{"compound": "dimerized Si(100)-(2×1), θ(H) = 1 ML, one H on every dimer atom", "system": "reaction Si-H* + SiH(NMe2)3 → Si-SiH(NMe2)2* + HNMe2 (ligand exchange on a hydrogen-ended surface), 1.18 nm² cell", "method": "ωB97M-V//r²SCAN+rVV10", "remark": "not checked against measurements", "activation barrier (from the adsorbed state) [eV]": 1.23, "transition-state energy (relative to the separated reactants) [eV]": 0.57, "reverse barrier (from the adsorbed products) [eV]": 0.84, "overall barrier (largest rise from any state to a later one, desorption included) [eV]": 1.23}
{"compound": "methylated amorphous SiO2 (a model of SiOCH), with 2.8 Si-CH3 and 1.4 OH per nm²", "system": "reaction O-H* + Mo(MeCp)(CO)2(NO) → O-Mo(CO)2(NO)* + MeCpH (Mo(MeCp)(CO)2(NO) = dicarbonyl(methylcyclopentadienyl)(nitrosyl)molybdenum), 1.45 nm² cell", "method": "r²SCAN+rVV10", "remark": "this method missed its lab check on barriers; one patch of a glass that a learned potential made; the slab may have a lower form", "activation barrier (from the adsorbed state) [eV]": 1.32, "transition-state energy (relative to the separated reactants) [eV]": 0.49}